We ran PBEsol on a neutral vacant tin site (site 1 of 2) in Sn2GeSiO8 in Cmm2 (24 atoms per supercell) and found that its mean outward relaxation of the nearest neighbours around the defect is 0.072 Å and its max. displacement of host atoms is 0.128 Å.